With r²SCAN, we obtain for interstitial O impurity in the Σ23 (5 1̄4 3)/(5̄ 1̄3 6) asymmetric boundary of bcc Mo, misorientation angle 40.5° (site ranked 2 of 86 from the most stable by a learned potential, 0.66 solute atoms per nm²) a closest O-Mo approach of 2.09 angstrom, a Bader charge of the O solute of -1.24 e and an oxygen solute atomic volume from Voronoi tessellation of 11.5 Å³.